First-principles data

With r²SCAN, we obtain for orthorhombic Ti2CaSrO6 (space group Pmc2_1, orthorhombic) a density of 4.57 g/cm³, an energy above competing phases of 13 meV/atom and a cohesive energy of 6.47 eV/atom.

With r2SCAN+rVV10, we obtain for monoclinic SnReAs (space group C2/m, monoclinic) a volume of 18.0 Å³ per atom.

Calculations on cubic Be3Zn4Si3O12S (space group P-43n, cubic) with r²SCAN yield a volume of 11.6 Å³ per atom.

Calculations on Ba3W2O9 (space group Cm) with r²SCAN yield an energy of formation of -2.92 eV per atom.

Calculations on rhombohedral AlGaSb2 (space group R3m, rhombohedral) with r²SCAN yield a computed Kane energy of the transition across the least direct gap of 9.29 eV.

With HSE06, we obtain for Tl2Ag2ThTe4 (space group C2/m) a computed band gap of 1.34 eV.

Calculations on orthorhombic LiGe2N3 (space group Cmc2_1, orthorhombic) with r²SCAN yield a net moment of 0.00 μB per atom.

With r²SCAN, we obtain for monoclinic SnSiO4 (space group P2/c, monoclinic) a hole mass in the heaviest direction of 9.07 mₑ, a holes' distance to the next band at their edge of 0.31 eV, an electrons' least distance to the next band, among the states near their edge of 2.82 eV and a holes' least distance to the next band, among the states near their edge of 0.00 eV.